Computed values

r²SCAN-D4//ωB97X-D3(BJ) run on the product complex of the gas-phase ligand exchange MoO2Br2 + AlH(CH3)2 → MoH(O)2Br + Al(CH3)2Br, singlet (remark: not checked against measurements) finished: enthalpy at 298 K relative to the separated reactants = -151.3 kJ/mol
PBE0-D3(BJ)//ωB97X-D3(BJ) run on post-reaction complex of the ligand exchange TaCl5 + AlH3 → TaHCl4 + AlH2Cl in the gas phase, S = 0 (remark: not checked against measurements) finished: enthalpy at 298 K relative to the separated reactants = -154.9 kJ/mol
PBE0-D3(BJ)//ωB97X-D3(BJ) run on reactant complex of the gas-phase reaction Ru(cyclo[CHCHCHCHN])(EtCp) + Si(NH2)4 → Ru(EtCp)(NH2) + Si(NH2)3(cyclo[NCHCHCHCH]), singlet; second reactant: a molecular model of an amino group; surface modeled: silicon nitride (remark: not checked against measurements) finished: enthalpy at 298 K relative to the separated reactants = -28.5 kJ/mol
r²SCAN-D4//ωB97X-D3(BJ) run on the reactant complex of the gas-phase protolysis Pt(acac)2 + HCl → Pt(acac)Cl + Hacac, singlet; Hacac: acetylacetone (enol), acac: acetylacetonate (remark: not checked against measurements) finished: enthalpy at 298 K relative to the separated reactants = -30.1 kJ/mol
ωB97M-V//ωB97X-D3(BJ) run on intermediate of the gas-phase reaction Zr(N(CH3)2)4 + cyclo[NHSiH2NHSiH2] → Zr(NHSiH2NHSiH2N(CH3)2)(N(CH3)2)3, singlet, with both the old and the new bonds; second reactant: a molecular model of a silazane ring of two Si; surface modeled: silicon nitride (remark: not checked against measurements; a structure keeps a stray imaginary mode) finished: enthalpy at 298 K relative to the separated reactants = -78.6 kJ/mol
PW6B95-D3(BJ)//ωB97X-D3(BJ) run on the reactant complex of the gas-phase ligand exchange Si(CH3)3(N(CH3)2) + SiH2Cl2 → SiCl(CH3)2(N(CH3)2) + SiH2ClCH3, singlet (remark: not checked against measurements) finished: enthalpy at 298 K relative to the separated reactants = -23.2 kJ/mol
ωB97M-V//ωB97X-D3(BJ) run on the reactant complex of the gas-phase ligand exchange WOCl4 + Al(N(CH3)2)3 → WO(N(CH3)2)Cl3 + Al(N(CH3)2)2Cl, singlet (remark: not checked against measurements) finished: enthalpy at 298 K relative to the separated reactants = -109.7 kJ/mol
PW6B95-D3(BJ)//ωB97X-D3(BJ) run on post-reaction complex of the ligand exchange Zn(CH3)2 + AlCl3 → Zn(CH3)Cl + Al(CH3)Cl2 in the gas phase, S = 0 (remark: not checked against measurements) finished: enthalpy at 298 K relative to the separated reactants = -129.6 kJ/mol
PW6B95-D3(BJ)//ωB97X-D3(BJ) run on entrance-channel complex for gas-phase formation of MoO2(SiF2I)I from MoO2I2 and SiF2 by insertion, S = 0 (remark: not checked against measurements) finished: enthalpy at 298 K relative to the separated reactants = -37.3 kJ/mol
r²SCAN-D4//ωB97X-D3(BJ) run on reactant complex of the gas-phase oxidative addition Ir(acac)(CO) + SiH2Cl2 → IrH(SiHCl2)(acac)(CO), singlet; acac: acetylacetonate (remark: not checked against measurements) finished: enthalpy at 298 K relative to the separated reactants = -98.1 kJ/mol
PBE0-D3(BJ)//ωB97X-D3(BJ) run on post-reaction complex of the ligand exchange Sn(CH3)4 + AlH3 → SnH(CH3)3 + AlH2(CH3) in the gas phase, S = 0 (remark: not checked against measurements) finished: enthalpy at 298 K relative to the separated reactants = -65.9 kJ/mol
r²SCAN-D4//ωB97X-D3(BJ) run on intermediate local minimum on the gas-phase silylation path from PtCl2(CO)2 + Si2H6 to Pt(SiH3)Cl(CO)2 + SiH3Cl, singlet spin state, its reacting bonds limited to the old platinum–chlorine and the new platinum–silicon (remark: not checked against measurements) finished: enthalpy at 298 K relative to the separated reactants = -15.2 kJ/mol
ωB97M-V//ωB97X-D3(BJ) run on intermediate of the gas-phase ligand exchange Cu(acac)2 + AlH(CH3)2 → CuH(acac) + Al(acac)(CH3)2, doublet, with both the old and the new bonds; acac: acetylacetonate (remark: not checked against measurements) finished: enthalpy at 298 K relative to the separated reactants = -126.0 kJ/mol
r²SCAN-D4//ωB97X-D3(BJ) run on the reactant complex of the gas-phase ligand exchange Si(OCH3)4 + BH3 → SiH(OCH3)3 + BH2OCH3, singlet (remark: not checked against measurements) finished: enthalpy at 298 K relative to the separated reactants = -80.2 kJ/mol
PW6B95-D3(BJ)//ωB97X-D3(BJ) run on pre-reaction complex of the gas-phase protolysis MoO2I2 + HCOOH → MoO2(HCOO)I + HI, S = 0 (remark: not checked against measurements) finished: enthalpy at 298 K relative to the separated reactants = -42.0 kJ/mol
PBE0-D3(BJ)//ωB97X-D3(BJ) run on product complex for the gas-phase abstraction reaction IrCl3 + H → IrCl2 + HCl, quartet electronic state (remark: not checked against measurements; strong spin-orbit coupling is left out) finished: enthalpy at 298 K relative to the separated reactants = -187.5 kJ/mol